Calculated properties

Crystal; System; Theory; Remark; E_bind(H) w.r.t. H_i 4.9 Å into 4H-SiC, positive if bound, EF at VBM(4H-SiC) [eV]; Eb (positive = bound) vs. H_i at 4.9 Å depth in 4H-SiC, EF = (EV + EC)/2 of 4H-SiC [eV]; Energy gained by moving H from an interstitial site 4.9 Å into 4H-SiC to the bound site, EF at the conduction-band edge of 4H-SiC [eV]
La on Si's site with added H near the interface of nitrided SiO2 on the polar faces of 4H-SiC; depth 2.9 Å into 4H-SiC measured from interface 1, the (0001) Si face of 4H-SiC facing nitrided SiO2; HSE; "one site in one model; not checked against measurements"; 0.35; 1.52; -0.48